Q: What does HSE06 give for a C dangling bond back-bonded to three Si atoms near the SiO2/4H-SiC(1-100) interface (d = 0.4 Å into 4H-SiC from interface 1) (remark: one site in one model; one charge is only metastable; this method failed its lab check)?
A: The vertical charge transition level (charge +1 to 0) above the valence-band maximum of 4H-SiC is 0.28 eV, the lattice relaxation energy following the vertical +1 → 0 transition is 0.63 eV and the total mass-weighted displacement, +1/0 is 1.6 amu^½ Å.